| Formula | Space group | Functional | Density [g/cc] | Cohesive energy E_c [eV atom⁻¹] |
|---|---|---|---|---|
| AlSiAsO₅ | P1̄ | r2SCAN meta-GGA | 3.42 | 5.68 |
| Mo4SiSe8 | F-43m | r2SCAN+rVV10 | 6.63 | 4.53 |